- barium magnesium gold antimonide (Ba$_2$MgAu$_4$Sb$_3$) (space group P$\bar{4}$m2): r2SCAN+rVV10 R at λ = 450 nm 49 %, R at λ = 550 nm 52 %, R at λ = 633 nm 51 %, R at λ = 650 nm 51 %
- BaCo$_2$(PO$_4$)$_2$ (space group R$\bar{3}$): r2SCAN+U hole effective mass m$_h$* in the (001) plane 5.0 m0